Simulation summary

Q: What does HISS give for a Mo atom occupying a Zn lattice site in wurtzite zinc monosulfide in P6_3mc (on 1 of 18 sublattice sites)?
A: The calculated gap between the highest occupied and lowest unoccupied levels is 2.159 eV.

Q: What does DFT-HSE06 give for an As atom occupying a Si lattice site in SrSi2-type barium silicide (on 1 of 16 sublattice sites)?
A: The calculated gap between the highest occupied and lowest unoccupied levels is 0.000 eV.

Q: What does rev-vdW-DF2 give for Au substituting for Se (site 1 of 3) in HfSe3 in P21/m (1 in 24) (remark: doubtful: a missing or small moment may come from starting with too little spin, or none)?
A: The calculated gap between the highest occupied and lowest unoccupied levels is 0.000 eV.

Task: estimate the HSE06+D3(BJ) result for Si substituting for Ga (site 3 of 3) in InGa3Se4 in P63mc (1 in 18).
Answer: calculated gap between the highest occupied and lowest unoccupied levels 0.000 eV

Task: estimate the rev-vdW-DF2 result for a Bi atom occupying a Sb lattice site in Sn2Sb2Te5 in P-3m1 (on 1 of 8 sublattice sites).
Answer: calculated gap between the highest occupied and lowest unoccupied levels 0.163 eV

Q: What does r2SCAN+D3(BJ) give for a Si atom occupying a N lattice site (site 2 of 6) in ordered In0.5Al0.5N in Cm (on 1 of 16 sublattice sites)?
A: The calculated gap between the highest occupied and lowest unoccupied levels is 0.000 eV.

Q: What does HLE17 give for Ga4GeSb2Te in I-42m?
A: The calculated gap between the highest occupied and lowest unoccupied levels is 0.076 eV.

Q: What does DFT-HSE06 give for Hg7STe6 in I-4m2?
A: The calculated gap between the highest occupied and lowest unoccupied levels is 0.000 eV.

Q: What does DSH give for Ge substituting for P (next to 1 P) in Ba5P4 in Cmce (1 in 16)?
A: The calculated gap between the highest occupied and lowest unoccupied levels is 0.743 eV, the total spin magnetic moment of the cell is 1 μ_B and the maximum spin magnetic moment on a single atom is 0.176 μ_B.

Task: estimate the DFT-PBEsol result for Ga substituting for V in MgVO3 in Cmcm (1 in 6).
Answer: calculated gap between the highest occupied and lowest unoccupied levels 0.019 eV

Q: What does DFT (LDA) give for CdCu2GeSe2Te2 in C2?
A: The calculated gap between the highest occupied and lowest unoccupied levels is 0.000 eV.

Task: estimate the GFN1-xTB (tight binding) result for a Ca atom occupying a Pt lattice site in tetragonal platinous sulfide (on 1 of 16 sublattice sites) (remark: doubtful: it relaxed to a cell whose proportions differ from the given one's by over 8%).
Answer: calculated gap between the highest occupied and lowest unoccupied levels 0.000 eV